Simulation summary

ωB97M-V without VV10//ωB97X-D3(BJ) predicts that gaseous Si(iPr)Cl3 (name: trichloro(isopropyl)silane) has a net dipole moment of 2.15 D. rev-vdW-DF2 predicts that gaseous Ti(C11H13N3)(NMe2)2 (C11H13N3 has SMILES CN(Cc1ccc[n-]1)Cc1ccc[n-]1) (from the crystal with space group P212121, 4 formula units per primitive cell) has a permanent electric dipole moment (μ) of 3.34 D and a mean distance between bonded titanium and nitrogen atoms of 2.041 Å.